Computed values

Calculations on Ga2GeTe4 (space group C2/m) with PBEsol yield a density of states within about 0.2 eV of the Fermi energy of 0.294 states/eV per atom. With MS2, we obtain for P2SnZn (space group P-4m2) (-2% (001) biaxial strain) a computed band gap Eg of 1.00 eV. Measurements on unstrained P2SnZn (chalcopyrite, I-42d) find a band gap of 1.45 eV. Calculations on GeMgO6Sc2 (space group P-3m1) (-1.6% (0001) biaxial strain) with rigid-ion Morse (force field) yield a min. optical phonon freq. at Γ (imag. as negative) of -65.53 cm-1. Calculations on Ag2S2SeSiTeZn (space group P1) with HSE06 yield a volume of 23.9 Å3/atom. Calculations on InNV2 (space group P6_3/mmc) (at the lattice parameters of Ti2InN) with PBEsol yield a computed band gap Eg of 0.00 eV. With MACE-MPA-0 (machine-learned potential), we obtain for GeSiTi2V2 (space group P4mm) a second-order elastic constant C44 of 91.84 GPa and a Poisson's ratio (Voigt–Reuss–Hill average) of 0.296. Calculations on InO4W (space group Cmmm) (+1% (001) biaxial strain) with PBEsol yield a density of states within about 0.2 eV of the Fermi energy of 0.218 states/eV per atom, a total energy per atom referenced to zero strain of 2.248 meV/atom and a direction-averaged in-plane stress σip (positive for tension) of 2.966 GPa. Calculations on AgAu4Sr (space group F-43m) with r²SCAN yield a ΔEf of -0.44 eV per atom.